compound & symmetry & method & result \\
\hline
orthorhombic MnRh₃In₂ & Cmmm, No. 65 & r2SCAN & average QTAIM atomic volume of Mn 11.0 Å^3; average QTAIM atomic volume of Rh 17.9 Å^3; average QTAIM atomic volume of In 14.6 Å^3 \\
cubic Ir₂FeGa & Fm3̄m, No. 225 & r2SCAN & average QTAIM atomic volume of Ir 17.8 Å^3; average QTAIM atomic volume of Fe 9.2 Å^3; average QTAIM atomic volume of Ga 9.9 Å^3 \\
hexagonal ScNi₆Ge₄ & P6̄m2, No. 187 & r2SCAN & average QTAIM atomic volume of Sc 11.1 Å^3; average QTAIM atomic volume of Ni 12.2 Å^3; average QTAIM atomic volume of Ge 14.8 Å^3 \\
orthorhombic C₅H₄NI & Fdd2, No. 43 & r2SCAN+rVV10 & average QTAIM atomic volume of C 11.1 Å^3; average QTAIM atomic volume of H 6.2 Å^3; average QTAIM atomic volume of N 15.0 Å^3; average QTAIM atomic volume of I 44.7 Å^3 \\
triclinic C₁₈H₁₀F₂N₂O₄ & P1̄, No. 2 & r2SCAN+rVV10 & average QTAIM atomic volume of C 9.0 Å^3; average QTAIM atomic volume of H 5.3 Å^3; average QTAIM atomic volume of O 17.4 Å^3; average QTAIM atomic volume of N 13.3 Å^3; average QTAIM atomic volume of F 15.2 Å^3 \\
tetragonal Mg₆AgGa & I4/mmm, No. 139 & r2SCAN & average QTAIM atomic volume of Mg 15.9 Å^3; average QTAIM atomic volume of Ag 34.6 Å^3; average QTAIM atomic volume of Ga 34.0 Å^3 \\
tetragonal NH₄TlCl₄ & I4₁/a, No. 88 & r2SCAN+rVV10 & average QTAIM atomic volume of Tl 20.3 Å^3; average QTAIM atomic volume of N 14.8 Å^3; average QTAIM atomic volume of H 2.9 Å^3; average QTAIM atomic volume of Cl 33.0 Å^3 \\
trigonal YNi₃As₂ & P3̄m1, No. 164 & r2SCAN & average QTAIM atomic volume of Y 15.0 Å^3; average QTAIM atomic volume of Ni 11.9 Å^3; average QTAIM atomic volume of As 19.1 Å^3 \\